DFT results

With r2SCAN-D4/SMD//B3LYP-D4 with 12 explicit outer waters, we obtain for the reaction of [SbF2(OH)2]⁻ with HF in water to give [SbF3(OH)]⁻ and H2O (remark: not checked against measurements, and ωB97M-V/SMD's mean absolute error on binding constants is 1.8 log units) a decimal logarithm of the equilibrium constant K at 25 °C of 0.6. With r2SCAN-D4/SMD//B3LYP-D4 with 12 explicit outer waters, we obtain for the aqueous equilibrium [NbO(O2)2(H2O)2]⁻ + H2O2 ⇌ [Nb(O2)3(H2O)]⁻ + 2 H2O (ligand, in any protonation state: peroxide) (remark: not checked against measurements, and ωB97M-V/SMD's mean absolute error on binding constants is 1.8 log units) a decimal logarithm of the equilibrium constant K at 25 °C of 3.5. Calculations on the aqueous equilibrium [PtCl(OH)5]²⁻ + Cl⁻ + H⁺ ⇌ [PtCl2(OH)4]²⁻ + H2O with DLPNO-CCSD(T)/CBS//B3LYP-D4 plus ωB97M-V/SMD solvation with no outer waters and a literature proton hydration energy (remark: not checked against measurements, and ωB97M-V/SMD's mean absolute error on binding constants is 8.1 log units) yield a decimal logarithm of the equilibrium constant K at 25 °C of 17.0. With r2SCAN-D4/SMD//B3LYP-D4 with 12 explicit outer waters, we obtain for the aqueous speciation reaction [Zr(OH)4(H2O)2] + C2H2O4 = [Zr(C2O4)(OH)2(H2O)3] + H2O (ligand, in any protonation state: oxalate) (remark: not checked against measurements, and ωB97M-V/SMD's mean absolute error on binding constants is 1.8 log units) a decimal logarithm of the equilibrium constant K at 25 °C of 13.7.